When Rb2SeCl6 (No. 225) is calculated with r2SCAN+D3(BJ) (remark: doubtful: it includes the strain energy of another functional's geometry), the enthalpy of formation is -1.4 eV per atom. When Nb2VB4 (Immm) is calculated with r2SCAN, the enthalpy of formation is -0.8 eV per atom. We ran HSE06 on K2PF5 (No. 107) (remark: doubtful: it includes the strain energy of another functional's geometry) and found that its enthalpy of formation is -2.6 eV per atom. When TiIrHgAl (F-43m) is calculated with PBEsol, the enthalpy of formation is -0.4 eV per atom. When Mg3Y3RhSi2 (No. 189) is calculated with PBEsol, the enthalpy of formation is -0.7 eV per atom. When Pb2HfTiSe6 (No. 2) is calculated with r2SCAN+rVV10+SOC, the enthalpy of formation is -1.0 eV per atom. We ran BEEF-vdW on Ru3AlNi2 (P3m1) and found that its enthalpy of formation is -0.1 eV per atom. When HfZr3SeTe7 (Pm) is calculated with r2SCAN+D3(BJ), the enthalpy of formation is -1.1 eV per atom. We ran PET-OMAD-S (machine-learned potential) on CdPb4SSe4 (No. 119) and found that its enthalpy of formation is -0.3 eV per atom. When SrAlSiP3 (P21) is calculated with r2SCAN, the enthalpy of formation is -0.7 eV per atom. We ran r2SCAN+D3(BJ) on CdI2-type NiO2 and found that its enthalpy of formation is -0.9 eV per atom. We ran PET-OMAD-S (machine-learned potential) on WTaAl2 (No. 65) and found that its enthalpy of formation is -0.1 eV per atom. We ran LDA on Ca2Zn4AlGa3 (No. 21) and found that its enthalpy of formation is -0.4 eV per atom. We ran PBEsol on CaNb2Ir2 (I4/mmm) and found that its enthalpy of formation is -0.4 eV per atom. We ran AM05 on Sr3ZnO4 (No. 65) and found that its enthalpy of formation is -2.4 eV per atom. When Ta3HfC4 (Pmmm) is calculated with r2SCAN+SOC, the enthalpy of formation is -0.9 eV per atom. We ran LDA on Ti3Ir2NiAl3 (P-62m) (remark: doubtful: it includes the strain energy of another functional's geometry) and found that its enthalpy of formation is -0.8 eV per atom. We ran PET-OMat-S (machine-learned potential) on Ti4SiC2As (P-6m2) and found that its enthalpy of formation is -0.9 eV per atom. We ran OFR2 on Zr2AuAs4 (No. 115) and found that its enthalpy of formation is -0.7 eV per atom. We ran r2SCAN on LaSc2AlN4 (No. 160) and found that its enthalpy of formation is -1.6 eV per atom. When Ba2IrCu (Amm2) is calculated with PBEsol, the enthalpy of formation is -0.1 eV per atom. When AlB4Sb5 (R3m) is calculated with HSE06, the enthalpy of formation is 0.3 eV per atom. We ran PET-OMAD-S (machine-learned potential) on BaLuAgSe3 (No. 63) and found that its enthalpy of formation is -1.4 eV per atom. We ran vdW-DF3-opt2 on Bi4S4I3Cl (P3m1) (remark: doubtful: it includes the strain energy of another functional's geometry) and found that its enthalpy of formation is -0.7 eV per atom.